BaSrZr2O6 (space group Pmma, no. 51), ordering with Pmma symmetry, 67% of pairs unlike by PBEsol → electron effective mass 0.53 m_0
RuO4 (space group C2/c), +2% biaxial strain in the (001) plane, other dimensions held by LDA → electron effective mass 2.26 m_0
ScInAlN3 (space group P3m1, no. 156), uniaxially strained by -1.2% along [0001] by r2SCAN → electron effective mass 0.29 m_0
CuScTe2 (space group P-4m2, no. 115) by TASK → electron effective mass 1.02 m_0
C20H14N2 (space group P-1, no. 2), at a pressure of 2 GPa by vdW-DF2 → electron effective mass 2.77 m_0
Ag2MgSiO4 (space group I-4, no. 82), at a pressure of 2 GPa by PBEsol → electron effective mass 0.36 m_0
strontia (space group Pm-3m, no. 221), at a pressure of 5 GPa by HSE06 → electron effective mass 0.48 m_0; vs experiment: SrO (Fm-3m) at ambient pressure: electron mass = 0.77 m_e (polaron, Hall mobility)
MgHCl (space group P6_3/mmc, no. 194), (11-20)-plane biaxial strain: +2.25%, cell clamped out of plane by LDA → electron effective mass 0.38 m_0
MgSc2Se2Te2 (space group C2, no. 5), constrained to the MgAl2Se2Te2 lattice by PBEsol → electron effective mass 1.36 m_0
lutetium oxyfluoride (space group R-3m, no. 166) by r2SCAN (remark: doubtful) → electron effective mass 1.38 m_0
C6H2Cl2O4 (space group P21/c), +2% biaxial strain in the (001) plane by r2SCAN+D3(BJ) → electron effective mass 4.17 m_0
C3H3N7S3 (space group P-1, no. 2) by PBEsol+D3 (remark: doubtful) → electron effective mass 1.63 m_0
La2TaNbO8 (space group P2), +1.5% shear strain between [100] and [010] by r2SCAN → electron effective mass 2.44 m_0
C12H14Cl4N4O2Pt (space group P-1), at 4.5 GPa by HSE06+D3(BJ) → electron effective mass 2.53 m_0
AlNF (space group C2/m, no. 12), constrained to the InNF lattice by sX-LDA (remark: doubtful: it relaxed to a cell whose proportions differ from the given one's by over 8%) → electron effective mass 0.56 m_0
C28H12F4N4O2S2 (space group P-1) by r2SCAN+D3(BJ)-ATM (remark: doubtful) → electron effective mass 1.91 m_0
36H-silicon carbide (space group P3m1, no. 156), uniaxially strained by +3% along [0001] by HSE06 → electron effective mass 0.53 m_0; vs experiment: unstrained SiC (α, P63mc): electron mass = 0.62 m_e (weighted average over directions)
ScIn3S6 (space group R-3), -1% biaxial strain in the (10-10) plane by PBEsol → electron effective mass 0.15 m_0
Ba2ScBiZr2O9 (space group Cmmm, no. 65) by revTPSS → electron effective mass 0.65 m_0
ordered WSe0.25Te1.75 (space group Pm, no. 6) by LDA → electron effective mass 0.59 m_0
bismuth niobate (space group I4_1/amd, no. 141) by MS0 → electron effective mass 0.51 m_0
Ba2SrPbS4 (space group P2/m, no. 10) by LDA (remark: doubtful) → electron effective mass 0.47 m_0
zircon-type LuVO4 (space group I41/amd), +3% biaxial strain in the (001) plane by r2SCAN → electron effective mass 1.21 m_0
MgCd3Se3Te (space group Amm2, no. 38) by BLYP → electron effective mass 0.08 m_0
ScSbSe3, atomically thin sheet, +1.6% equibiaxial in-plane strain by r2SCAN → electron effective mass 0.26 m_0
CsMg3ZnPAs2 (space group Pmm2), -0.5% biaxial strain in the (010) plane by PBEsol → electron effective mass 0.29 m_0
NaLiNb2Te4 (space group P-3m1) by PBEsol → electron effective mass 0.46 m_0
C4H15B11Br6Sn (space group P-1, no. 2) by r2SCAN+rVV10 → electron effective mass 0.93 m_0
rhombohedral Bi2Te3 (space group R-3m), +1.6% uniaxial strain along [0001] by r2SCAN+D3(BJ) → electron effective mass 0.13 m_0; vs experiment: unstrained Bi2Te3 (tetradymite, R-3m): electron mass = 0.58 m_e (density-of-states)
C11H7N (space group P2_1, no. 4), (001)-plane biaxial strain: +1.5% by HSE06+D3(BJ) → electron effective mass 2.97 m_0
Rb2Ag2HfO4 (space group C222, no. 21) by rMS-RPBEl → electron effective mass 0.47 m_0
tantalum dioxide (space group I4_1/a, no. 88) by r2SCAN+SOC → electron effective mass 1.67 m_0